{"compound": "rhombohedral ordered Rb0.25K0.75InSbH", "space_group": "R3m, No. 160", "method": "HSE06", "volume per atom [Å^3/atom]": 29.8}
{"compound": "orthorhombic HfV2Ag2", "space_group": "Cmcm, No. 63", "method": "HSE06", "calculated energy gap [eV]": 0.00}
{"compound": "TiFeSi", "space_group": "Pnma", "system": "(010) surface, 9.7 Å film", "method": "PBEsol", "electronic density of states near the Fermi level (within about 0.2 eV) [states/eV per atom]": 0.781, "spin polarization ratio near the Fermi energy [%]": -8.03, "maximum atom-resolved spin moment [Bohr magnetons]": 1.367}
{"compound": "orthorhombic AgCu3", "space_group": "Imma, No. 74", "system": "(001) facet, slab thickness = 14.7 Å", "method": "EAM (force field)", "surface energy [J m⁻²]": 0.96}
{"compound": "orthorhombic NbRu4CuAl4", "space_group": "Amm2, No. 38", "system": "(010) facet, slab thickness = 6.3 Å", "method": "PBEsol", "electronic density of states near the Fermi level (within about 0.2 eV) [states/eV per atom]": 0.556}
{"compound": "trigonal La3BiSe2", "space_group": "P-3m1, No. 164", "system": "(10-10) facet, slab thickness = 3.8 Å", "method": "HSE06", "ionisation energy [eV]": 4.26}
{"compound": "orthorhombic Ag4Hg2Ge2PS7", "space_group": "Imm2, No. 44", "system": "near pair", "method": "PBEsol", "binding energy E_b of the defect pair (negative for attraction) [eV]": 0.122}
{"compound": "cubic Rh2CuGe", "space_group": "Fm-3m, No. 225", "system": "neutral Cu antisite on the Ge site (CuGe), 32 atoms/cell", "method": "r2SCAN", "electronic density of states near the Fermi level (within about 0.4 eV) [states/eV per atom]": 0.619}
{"compound": "rhombohedral Ga2Al5P4Sb3", "space_group": "R3m, No. 160", "method": "SOGGA", "formation enthalpy [eV per atom]": -0.20}
{"compound": "orthorhombic Ba3Pd2Ga2", "space_group": "Immm, No. 71", "system": "(100) facet, slab thickness = 6.5 Å", "method": "r2SCAN", "⟨d_NN⟩ [Å]": 2.861, "geometric slab thickness excluding atomic radii [Å]": 4.655, "shortest interatomic distance [Å]": 2.420}
{"compound": "monoclinic CaPt4Au8", "space_group": "C2/m, No. 12", "system": "neutral Au antisite on the Pt site (AuPt), 26 atoms/cell", "method": "r2SCAN", "electronic density of states near the Fermi level (within about 0.4 eV) [states/eV per atom]": 0.398}
{"compound": "monoclinic RhAs2", "space_group": "P2_1/c, No. 14", "system": "(001) facet, slab thickness = 5.6 Å", "method": "vdW-DF-cx", "electron work function [eV]": 4.84}
{"compound": "TiPtAu", "space_group": "I4mm", "system": "neutral Pt vacancy, 27-atom cell", "method": "v2-sregTM", "remark": "doubtful: the average over energy may be far from the value at the Fermi level itself, and can even change the other way", "electronic density of states near the Fermi level (within about 0.4 eV) [states/eV per atom]": 0.481}
{"compound": "tetragonal MgHf12Al3", "space_group": "P4/mmm, No. 123", "system": "neutral Al antisite on the Hf site (AlHf) (site 2 of 5), 32-atom supercell, elemental reference states", "method": "r2SCAN", "defect formation enthalpy ΔH_f [eV]": -0.41}
{"compound": "cubic In15RuSb16", "space_group": "I-43m, No. 217", "method": "r2SCAN", "unit-cell edge length a [Å]": 13.03}
{"compound": "HfV2P", "space_group": "Cmcm", "system": "(100) surface, 8.3 Å film", "method": "HSE06", "electronic density of states near the Fermi level (within about 0.2 eV) [states/eV per atom]": 0.525}